Computed values

cubic uranium (U) (Im3̄m) by vdW-DF2 (remark: doubtful: the cell is unstable against strain in DFT) => C11 32.27 GPa, C12 115.1 GPa, C44 31.04 GPa
monoclinic Sc₂STe₂ (Cm) by MACE-MPA-0+D3(BJ) (machine-learned potential) => ΔH_f -1.30 eV per atom